First-principles data

atomic H on CH2CHCH2-precovered Ir(111) (1.9 CH2CHCH2/nm²) (A = 1.03 nm²) was studied in rev-vdW-DF2, where its nearest-neighbour H_ads–Ir_surf distance equals 1.60 Å.
Within rev-vdW-DF2, Si3H8 on the silicon-terminated IrSi(011) surface, Miller index referred to axes b < a < c (remark: some starts fell apart, so it may be short-lived) is found to have a nearest-neighbour H_ads–Ir_surf distance of 1.98 Å, a d_max(Si-H) within the adsorbate of 1.54 Å and an intramolecular Si–Si bond length of the adsorbed species of 2.35 Å.